Simulation summary

rhombohedral Si<sub>5</sub>O(PO<sub>4</sub>)<sub>6</sub> (space group No. 148) | r2SCAN | stiffness coefficient c<sub>15</sub>: 6.4 GPa